Computed values

Crystal; System; Method; Remark; Result
H-covered GaN(000-1); neutral Zn atom on Ga's site, H on three top atoms in four, 1.05 nm² cell; HSE06-D3(BJ)//r2SCAN+rVV10; "r2SCAN+rVV10 missed its lab check; its electronic state is in doubt; may include the trapping of the dopant's carrier; the polar slab has an unscreened field"; "segregation energy from the sixth atomic layer to the second atomic layer, negative if favourable -1.03 eV; ΔE_seg (L6 → L4), <0 favourable -0.46 eV"
clean InN(0001) 2x2, In adatom model; neutral P atom on N's site, 1.30 nm² cell; RPBE//r2SCAN+rVV10; "r2SCAN+rVV10 missed its lab check; its electronic state is in doubt"; segregation energy from the sixth atomic layer to the second atomic layer, negative if favourable -0.62 eV